amorphous SiO₂ surface at a coverage of 4.1 OH per nm², C atom (in a molecule with no bond to the surface; bonded to O and 3 C) of intact adsorbed tBuOH, coverage 0.69 per nm² by HSE06 ΔSCF on r²SCAN+rVV10 geometries (remark: its lab check passed, but had no case like this; one small patch, and a learned potential made the glass; the surface is metastable, as it has a lower form) → core-level C 1s binding energy (from the vacuum level of the adsorbate-free surface, calibrated to one measured line) 292.41 eV
hydroxylated monoclinic HfO2(001), with 7.6 bridging OH per nm², C atom (bonded to O and 2 C) of intact adsorbed hexafluoroacetylacetone (enol), coverage 0.95 per nm² by PBEsol ΔSCF on r²SCAN+rVV10 geometries (remark: its lab check passed, but had no case like this; at best metastable, as a reacted form is lower) → core-level C 1s binding energy (from the vacuum level of the adsorbate-free surface, calibrated to one measured line) 291.75 eV